Simulation summary

## Ra2Pu2O7 [Imma]
r2SCAN+U results
onset of opposite-spin states below the top of the valence band: 0.96 eV
energy of the other spin channel's band edge above the conduction band minimum: 0.61 eV

## K4Y3NpS8 [R-3m]
r2SCAN+rVV10 results
onset of opposite-spin states below the top of the valence band: 1.77 eV
energy of the other spin channel's band edge above the conduction band minimum: 0.13 eV

## sarcopside-type Ni3(PO4)2 [P21/c]
r2SCAN+U results
onset of opposite-spin states below the top of the valence band: 0.25 eV
energy of the other spin channel's band edge above the conduction band minimum: 0.09 eV

## La3EuZr4O14 [R-3m]
r²SCAN results
onset of opposite-spin states below the top of the valence band: 0.22 eV
energy of the other spin channel's band edge above the conduction band minimum: 3.47 eV

## C6H4Cl2CoN2 [Pnma]
r2SCAN+rVV10 results
onset of opposite-spin states below the top of the valence band: 0.28 eV
energy of the other spin channel's band edge above the conduction band minimum: 0.53 eV

## CrSbS3 [Pnma]
r2SCAN+rVV10 results
onset of opposite-spin states below the top of the valence band: 0.42 eV
energy of the other spin channel's band edge above the conduction band minimum: 0.05 eV

## Cr2FeAl [F-43m]
r²SCAN results
onset of opposite-spin states below the top of the valence band: 0.12 eV
energy of the other spin channel's band edge above the conduction band minimum: 0.47 eV

## VWSe2S2 [P-6m2]
r2SCAN+rVV10 results
onset of opposite-spin states below the top of the valence band: 0.04 eV
energy of the other spin channel's band edge above the conduction band minimum: 0.38 eV

## NiV2(PO4)3 [P-1]
r2SCAN+U results
onset of opposite-spin states below the top of the valence band: 1.86 eV
energy of the other spin channel's band edge above the conduction band minimum: 1.05 eV

## RbK2GdV2O8 [P-3m1]
r²SCAN results
onset of opposite-spin states below the top of the valence band: 0.00 eV
energy of the other spin channel's band edge above the conduction band minimum: 0.12 eV

## C13H11CoNO6 [P-1]
r2SCAN+rVV10 results
onset of opposite-spin states below the top of the valence band: 0.52 eV
energy of the other spin channel's band edge above the conduction band minimum: 0.27 eV

## Ca2CeBr6 [C2/m]
r2SCAN+rVV10 results
onset of opposite-spin states below the top of the valence band: 4.33 eV
energy of the other spin channel's band edge above the conduction band minimum: 0.26 eV

## VO2 [C2/m]
r2SCAN+U results
onset of opposite-spin states below the top of the valence band: 1.80 eV
energy of the other spin channel's band edge above the conduction band minimum: 0.82 eV

## MnHfF6 [C2/m]
r2SCAN+U+rVV10 results
onset of opposite-spin states below the top of the valence band: 2.78 eV
energy of the other spin channel's band edge above the conduction band minimum: 0.30 eV

## Li6CuB4O10 [P1]
r2SCAN+U results
onset of opposite-spin states below the top of the valence band: 0.41 eV
energy of the other spin channel's band edge above the conduction band minimum: 2.55 eV

## KCrV2O7 [P2/c]
r2SCAN+U results
onset of opposite-spin states below the top of the valence band: 1.10 eV
energy of the other spin channel's band edge above the conduction band minimum: 0.03 eV

## KCoTeO6 [P312]
r2SCAN+U results
onset of opposite-spin states below the top of the valence band: 0.37 eV
energy of the other spin channel's band edge above the conduction band minimum: 0.42 eV

## CaCr2O4 [Fd-3m]
r2SCAN+U results
onset of opposite-spin states below the top of the valence band: 1.56 eV
energy of the other spin channel's band edge above the conduction band minimum: 0.07 eV

## Eu2BN2Br [R-3m]
r²SCAN results
onset of opposite-spin states below the top of the valence band: 2.93 eV
energy of the other spin channel's band edge above the conduction band minimum: 0.17 eV

## MgCoO3 [Pnma]
r2SCAN+U results
onset of opposite-spin states below the top of the valence band: 0.28 eV
energy of the other spin channel's band edge above the conduction band minimum: 0.50 eV

## SrAgCrSe3 [P21/m]
r²SCAN results
onset of opposite-spin states below the top of the valence band: 0.05 eV
energy of the other spin channel's band edge above the conduction band minimum: 0.57 eV

## K4Pu3TiSe8 [R-3m]
r2SCAN+rVV10 results
onset of opposite-spin states below the top of the valence band: 1.30 eV
energy of the other spin channel's band edge above the conduction band minimum: 0.58 eV

## KNi4(PO4)3 [Pnnm]
r2SCAN+U results
onset of opposite-spin states below the top of the valence band: 0.38 eV
energy of the other spin channel's band edge above the conduction band minimum: 0.29 eV

## EuNpO4 [C2/c]
r2SCAN+U results
onset of opposite-spin states below the top of the valence band: 1.13 eV
energy of the other spin channel's band edge above the conduction band minimum: 1.97 eV

## BaLaPuO6 [P-31c]
r2SCAN+U results
onset of opposite-spin states below the top of the valence band: 0.03 eV
energy of the other spin channel's band edge above the conduction band minimum: 0.21 eV

## CrTaMoO6 [C2/c]
r2SCAN+U results
onset of opposite-spin states below the top of the valence band: 1.65 eV
energy of the other spin channel's band edge above the conduction band minimum: 0.82 eV

## FeTa2F12 [P-1]
r2SCAN+U+rVV10 results
onset of opposite-spin states below the top of the valence band: 2.08 eV
energy of the other spin channel's band edge above the conduction band minimum: 0.11 eV

## CoFe3V2(PO4)6 [P1]
r2SCAN+U results
onset of opposite-spin states below the top of the valence band: 0.02 eV
energy of the other spin channel's band edge above the conduction band minimum: 0.59 eV

## BiVO3F [P21/c]
r2SCAN+U results
onset of opposite-spin states below the top of the valence band: 1.37 eV
energy of the other spin channel's band edge above the conduction band minimum: 0.71 eV

## KCeCdCl6 [P-31c]
r2SCAN+U results
onset of opposite-spin states below the top of the valence band: 2.07 eV
energy of the other spin channel's band edge above the conduction band minimum: 0.69 eV

## SrSnVF6 [P-31c]
r2SCAN+U results
onset of opposite-spin states below the top of the valence band: 2.33 eV
energy of the other spin channel's band edge above the conduction band minimum: 0.03 eV

## Na2Sr3NpO6 [C2/m]
r2SCAN+U results
onset of opposite-spin states below the top of the valence band: 1.50 eV
energy of the other spin channel's band edge above the conduction band minimum: 0.36 eV